According to HSE06 (partly with r²SCAN force constants) + T-matrix and Boltzmann transport, Si-site Fe in 4H-CSi in P63mc, #186 (4H, Si(h) site, charge state +2, 2 unpaired electrons, free-carrier scattering neglected, defect concentration 1×10²⁰ cm⁻³, directionally averaged) (remark: the same calculation in r2SCAN missed its lab check on dopants that give free carriers; the defect's scattering is probably a little low; leaves out scattering by the defect's spin or reorientation; from a small supercell, whose images affect the defect strongly) has a lattice thermal conductivity at 300 K (free paths limited by boundaries to 20 nm) of 24.7 W/(m K), a lattice thermal conductivity at 300 K (free paths limited by boundaries to 100 nm) of 52.5 W/(m K) and a lattice thermal conductivity at 300 K (free paths limited by boundaries to 1000 nm) of 103 W/(m K).
According to DD-r²SCAN, a vacancy of N in h-BN in P63/mmc (net spin 0 μB at charge +1 and 1 μB at charge 0) has a transition level above valence band (+1/0) of 3.96 eV and a transition level below conduction band (+1/0) of 2.78 eV.
According to DFT-HSE06, a defect pair of a missing Al atom and Al-site Mg in sapphire (Al2O3) (lowest-energy configuration for each charge state) (remark: the pair may not be bound; the supercell may bias an open shell's anisotropy; a charge isn't stable at this strain; not checked against measurements) has a transition level above the valence band top at +2% biaxial strain in the (001) plane (-2/-3) of 1.651 eV.
At the DFT-r2SCAN level, one impact of a neutral 25 eV Ar atom on silicon (111) terminated atop every surface silicon atom by hydrogen, with 5.2 hydrogen per nm² exchanged for bromine (0° incidence, line of flight 0.73 Å from Br located 2.2 Å above the top and 0.72 Å from Si located at the top, surface temperature 0 K) (remark: not checked against measurements; one trajectory, not a mean) shows a lasting energy change (of the relaxed slab and whatever left it, at rest, over the untouched slab and the free projectile) of 4.48 eV.
At the DFT-r2SCAN level, Ba-doped tetragonal (P42/nmc) Hf0.5Zr0.5O2 with Ba on 3.12% of cation sites and compensating vacancies on 1.56% of O sites (in-plane lattice fixed to the polar phase's (001) plane at +2% biaxial strain, most stable orientation of this phase, one Zr16Hf15BaO63 special quasirandom structure) (remark: the same calculation in r2SCAN+rVV10 missed its lab check; the tetragonal cell is distorted, and is tetragonal only on average) shows an energy relative to the polar Pca21 film of 51.3 meV per formula unit.
At the DFT-HSE06 level, an Al-vacancy defect near the interface of pseudomorphically strained Al0.5Ga0.5N on GaN(0001) (4.1 Å into Al0.5Ga0.5N off interface 1, where GaN presents its Ga face (0001) to Al0.5Ga0.5N, 4×N coordination) (remark: one site in one model; the defect moves or rebonds away from this site; not converged with the cell's size; this method missed its lab check) shows an effective correlation energy U (charge +3) of 1.03 eV.
At the RPBE level, bulk diffusion of Ni in Rh (remark: the same calculation in r2SCAN missed its lab check) shows an energy of the substitutional Ni above the most stable state of Ni there of 0.00 eV and an energy of the pair of substitutional Ni and a vacancy on Rh sites above the most stable state of Ni there of 1.68 eV.
According to r²SCAN+rVV10, Ti-alloyed polar Pca2₁ HfO2 with Ti on 12.5% of cation sites ((111) thin film, in-plane biaxial strain +2%, one Hf28Ti4O64 quasirandom supercell, homogeneous ferroelectric switching along the Pbcm path in which O²⁻ penetrates the cation planes) (remark: not checked against measurements) has a switching barrier of 160.7 meV per formula unit, an energy of the reversed state relative to the start, with the dopants left in place of 6.1 meV per formula unit, a spontaneous polarization (half the charge switched along c) of 79.1 μC/cm² and a spontaneous polarization (normal to the film) of 45.2 μC/cm².
According to r²SCAN with semicore states, an O atom (bonded to 3 In and 1 Ga at 1.88 to 2.42 Å) in amorphous In-Ga oxide (In:Ga = 2:1) (defect-free, quenched sample 6) (remark: such values missed their lab check; a learned potential made the glass) has a quadrupole coupling C_Q of ¹⁷O of 2.36 MHz.
According to RPBE//rev-vdW-DF2, the reaction Ru(cymene)(chd)* → Ru(chd)* + cymene* on Ru(10-15) precovered with 5.9 O per nm² (1.69 nm² cell, chd: 1,3-cyclohexadiene, cymene: p-cymene) (remark: the barrier may be far too high, as the path may not begin at the reactant's lowest pose; the layer rearranges into a higher form than its reference, and a lower one may exist; the search may have missed a lower arrangement of the layer; the path may rise further; only an estimate, as no saddle converged) has an energy of the transition state relative to the gas-phase reactant of 1.19 eV.
According to rev-vdW-DF2, the SiI adsorbate on the Si termination of HfSi(210) (axis convention b < c < a) (remark: this method missed its lab check; some starts fell apart, so it may be short-lived) has a formation energy (against SiH4(g), HI(g) and H2(g)) of -1.56 eV.
At the DFT-r2SCAN level, AsIn in F-43m, #216 (under equibiaxial tensile strain in the (111) plane, relaxed along the normal) shows a biaxial modulus (at small strain) of 122 GPa.
At the BEEF-vdW on rescaled rev-vdW-DF2 geometries level, Sn_Ti in Ti(0001) (site depth 2.2 Å) (remark: the same calculation in rev-vdW-DF2 missed its lab check on pure metals; magnetic, but relaxed without spin) shows a substitution energy (Sn taken from solid α-Sn, Ti returned to solid Ti) of -0.55 eV.
At the DFT-r2SCAN level, an O atom (bonded to 4 In; 3.55 Å from the defect) (the lower in coupling of 2 such) at interstitial H (charge -1; as H on metal; nearest metals In at 1.8 Å, Zn at 1.9 Å, In at 2.8 Å, Zn at 2.9 Å and In at 2.9 Å) in a-In-Zn-O (cation ratio In:Zn = 5:1) (remark: such values missed their lab check; a learned potential made the glass; usually not the lowest form at this charge) shows a quadrupole coupling C_Q of ¹⁷O of 1.06 MHz and a field-gradient asymmetry η of 0.35.
At the DFT-r2SCAN level, an O atom (bonded to 3 Ga; 3.22 Å from the defect) at an O vacancy holding two H (charge 0; as two H on metals; the missing O was bonded to 3 Ga; nearest metals Ga at 1.9 Å, Ga at 2.0 Å, Ga at 2.1 Å, Ga at 3.7 Å and Ga at 3.9 Å) in amorphous In-Ga oxide (In:Ga = 1:5) (remark: not checked against measurements; a learned potential made the glass; with the core hole its sign may differ) shows an initial-state O 1s binding-energy shift (relative to its element's mean in the defect-free film) of 0.32 eV and an initial-state O 1s binding-energy shift (relative to the same atom without the defect) of -0.04 eV.
At the RPBE//r²SCAN+rVV10 level, the reaction Zr* + F* + SiH4(g) → ZrH* + SiH3F(g) at the added Zr atom (originally bonded to 6 F) on (100) surface of β-ZrF4 with one ZrF4 unit added (simulation cell with a 1.54 nm² cross-section parallel to the surface) (remark: not checked against measurements) shows a reaction energy of the ligand's uptake of 0.93 eV.